compound & case & theory & remark & surface energy (mean of both faces, relative to the crystal and free HF at 0 K) [J/m2] & energy relative to the bulk monoclinic (P21/c) phase and free HF at 0 K [meV per cation] & energy change from the bare film (per HF taken up, negative if favorable) [eV] \\
\hline
a free-standing (-111) film of 5 cation layers cut from monoclinic (P21/c) Hf0.5Zr0.5O2 & Hf and Zr in alternate planes, with 1 HF taken up on each face per 44 Å² cell & PBEsol on r²SCAN+rVV10 geometries & not checked against measurements & 0.45 & 124.7 & -1.845 \\